AM05 run on As₄CdPb₂Zn (#82) (remark: doubtful: it includes the strain energy of another functional's geometry) finished: ΔEf = 0.0 eV atom⁻¹
r2SCAN meta-GGA run on B₂H₆Ra (#160) finished: static k value = 8
r2SCAN+SOC run on MgSc3N (Pm-3m) finished: average DOS within approximately ±0.2 eV of the Fermi level = 0.915 states/eV per atom
HSE06 hybrid DFT run on Ge₂TaTi₂Zr (#99) finished: wavenumber of the lowest-lying optical phonon at the Brillouin zone centre (negative if imaginary) = 106.7 1/cm